| crystal | symmetry | case | theory | remark | result |
|---|---|---|---|---|---|
| corundum (alumina) | - | complex of a Cu interstitial and a substitutional C impurity at the O site (Cu$_{\mathrm{i}}$–C$_{\mathrm{O}}$), charge +1, spin 1, about C1 symmetry, nucleus: O with 4 Al at 1.85 to 2.15 Å and 1 Cu at 1.98 Å, 2.88 Å from the atom with the most spin | r²SCAN on HSE06 geometries | in a test radical the isotropic part was over 25% off the all-electron value | isotropic ¹⁷O hyperfine constant A$_{iso}$ -20.3 MHz; ¹⁷O anisotropic HFCC A$_{aniso}$ (A∥ = A$_{iso}$ + 2A_aniso) -6.80 MHz |
| monoclinic zirconia | - | complex of an O vacancy and a substitutional Ge impurity at the Zr site (V$_{\mathrm{O}}$–Ge$_{\mathrm{Zr}}$), charge -1, spin 1/2, on the O site with 3 Zr at a mean 2.09 Å, about C1 symmetry, nucleus: O with 1 Ge at 1.88 Å and 2 Zr at 2.05 to 2.16 Å, 1.88 Å from the atom with the most spin | PBEsol on HSE06 geometries | - | isotropic ¹⁷O hyperfine constant A$_{iso}$ -15.5 MHz; ¹⁷O anisotropic HFCC A$_{aniso}$ (A∥ = A$_{iso}$ + 2A_aniso) -5.17 MHz; eQV_zz/h at the ¹⁷O nucleus -3.17 MHz; net spin within the atom's Voronoi cell 0.036 electrons |
| HfO2 | Pca21 | Al on Hf's site next to Ta on Hf's site, charge +1, spin 1/2, about C1 symmetry, nucleus: O with 1 Al at 1.96 Å and 2 Hf at 2.04 to 2.17 Å, 2.4 Å from the atom with the most spin | HSE | the electron may be partly the host's own | isotropic ¹⁷O hyperfine constant A$_{iso}$ -29.7 MHz; ¹⁷O anisotropic HFCC A$_{aniso}$ (A∥ = A$_{iso}$ + 2A_aniso) -25.3 MHz; eQV_zz/h at the ¹⁷O nucleus -1.75 MHz; η$_Q$ 0.51; net spin within the atom's Voronoi cell 0.149 electrons; l = 0 projected spin population in the atom's PAW sphere 0.005 electrons |